Compound	Case	Functional	Remark	C 1s binding energy (referenced to the vacuum level of the adsorbate-free surface, calibrated to one measured line) [eV]
(101)-oriented α-cristobalite SiO2 with 4.9 × 10¹⁴ surface F atoms/cm²	C atom (in C9H17N2Zr; bonded to H, 2 C and Zr; one of 5 alike) of reacted ZrCp(NMe2)3 (split into C9H17FN2Zr (with F from the slab, with no bond to the surface) and C2H6N (on Si)), coverage 0.61 per nm²	HSE06 ΔSCF on r2SCAN+rVV10 geometries	its lab check passed, but had no case like this; other products may be lower	290.38
HfO2 (amorphous, 6.7 surface OH per nm²)	C atom (in C4H10AlO; bonded to 3 H and Al) of the adsorbed product of the step O-H* + AlMe2(OiPr) → O-AlMe(OiPr)* + CH4, coverage 0.84 per nm²	r2SCAN ΔSCF on r2SCAN+rVV10 geometries	its lab check passed, but had no case like this; one small patch, and a learned potential made the glass; the product may have lower forms	288.17